Calculated properties

According to r2SCAN ΔSCF on r2SCAN+rVV10 geometries, an O atom (bonded to C, and to Mo of the surface) of intact adsorbed Mo(CO)6 on clean Mo(110) surface (θ = 0.89 nm⁻²) (remark: its lab check passed, but had no case like this; partly dissociated, with a bond stretched by over 18%) has an E<sub>B</sub>(O 1s) (E<sub>F</sub> = 0, calibrated to one experimental line) of 531.03 eV.

At the CCSD(T)//ωB97X-D3(BJ) level, the protonolysis reaction MoF<sub>6</sub>(g) + HCOOH(g) → Mo(HCOO)F<sub>5</sub>(g) + HF(g) (remark: the same calculation in ωB97M-V missed its lab check on transition metals' reaction enthalpies) shows an enthalpy of reaction at 298 K of 27.9 kJ mol⁻¹.

At the PBE0-D3(BJ)//ωB97X-D3(BJ) level, the gas-phase dissociative electron attachment e⁻ + FeO2 → FeO⁻ + O (remark: not checked against measurements; a ground state's spin is unsure) shows a thermochemical threshold at 0 K of 2.37 eV.

According to hybrid DFT (HSE06), gold atom replacing tungsten in a free-standing 2H-WS<sub>2</sub> monolayer (remark: such values missed their lab check) has a transition level ε(−/2−) measured from the VBM of 2.74 eV, a transition level ε(−/2−) measured down from the CBM of -0.37 eV and an absolute (-1/-2) transition level (vacuum level = 0) of -3.38 eV.

According to r2SCAN-D4//ωB97X-D3(BJ), the gas-phase dissociative electron attachment e⁻ + BH2(NMe3) → BH2⁻ + NMe3 (remark: not checked against measurements; a ground state's spin is unsure) has a thermochemical threshold at 0 K of 1.26 eV.

According to DFT (r2SCAN), an O atom (bonded to 3 In and 1 Zn; 3.83 Å from the defect) at interstitial H (charge +1; as a hydroxyl; nearest metals Ga at 2.4 Å, In at 2.5 Å, Zn at 2.6 Å, In at 2.6 Å and Zn at 3.0 Å) in amorphous 2:1:1 indium-gallium-zinc oxide (remark: such values missed their lab check; a learned potential made the glass) has a ¹⁷O NMR quadrupolar coupling parameter C_Q of -2.30 MHz and an electric field gradient asymmetry parameter of 0.28.

According to HSE06 on r2SCAN geometries, an O atom (bonded to 4 Zn at 1.94 to 2.17 Å) in amorphous In-Zn mixed oxide with a molar In-to-Zn ratio of 1:3 (defect-free quenched configuration #3) (remark: such values missed their lab check; a learned potential made the glass) has a ¹⁷O NMR quadrupolar coupling parameter C_Q of 2.65 MHz.

At the LAK on r2SCAN geometries level, an In atom (with a share of the trapped electrons; neighbours O at 2.16, 2.21, 2.32 and 2.33 Å; nearest metal Zn at 2.73 Å; 1.9 Å from the defect) at an O vacancy (charge 0; the missing O was bonded to 2 In, 1 Ga and 1 Zn; nearest metals In at 1.9 Å, Zn at 2.0 Å, Ga at 2.0 Å, In at 2.1 Å and Zn at 3.3 Å) in amorphous InGaZnO4 (remark: such values missed their lab check, which had only other elements; a learned potential made the glass; the sign means little, as η is near 1) shows a quadrupole coupling constant C_Q of ¹¹⁵In of 213 MHz and an electric field gradient asymmetry parameter of 0.84.

According to a mean-field microkinetic model on RPBE//rev-vdW-DF2 (worse than guessing on published processes), the thermal ALD recipe for ruthenium on Ru(0001) with 1,1'-dimethylruthenocene dosed before H<sub>2</sub> (doses: 10 Pa for 2 s then 100 Pa for 10 s, with 5 s purges) (remark: this model missed its lab check; the model has no sink for the precursor's carbon, so any that stays limits growth; no growth of Ru; that may be false, as this functional puts deposition too far uphill) has a net Ru deposition per ALD cycle at 100 °C of 0.00 atoms/nm², a net Ru deposition per ALD cycle at 200 °C of 0.00 atoms/nm², a net Ru deposition per ALD cycle at 300 °C of 0.00 atoms/nm² and a net Ru deposition per ALD cycle at 400 °C of 0.00 atoms/nm².

According to DFT (r2SCAN), diffusion of the Ti self-interstitial along the (131) twin boundary in C54 TiSi2 (with a the shortest axis and c the longest) (remark: not checked against measurements) has a defect formation energy at the boundary minus that of the same defect in bulk TiSi<sub>2</sub> of -1.17 eV.

According to DFT (r2SCAN), bulk GaN (P63mc) in which beryllium occupies 2.78% of the gallium positions (impurity density 1.2×10²¹ cm⁻³) (periodic neutral impurities, r2SCAN lattice of the undoped host, spin-orbit coupling neglected) (remark: not checked against measurements) has an impurity potential seen by holes 0.17 eV from E<sub>V</sub> at a crystal momentum transfer of 0.61 Å⁻¹ (rms matrix element × V<sub>cell</sub>) of 24 eV Å³.

At the B2GP-PLYP-D3(BJ)//ωB97X-D3(BJ) level, the gas-phase dissociative ionization e⁻ + SOF3 → SF3⁺ + O + 2 e⁻ (remark: not checked against measurements) shows a thermochemical threshold at 0 K of 12.26 eV.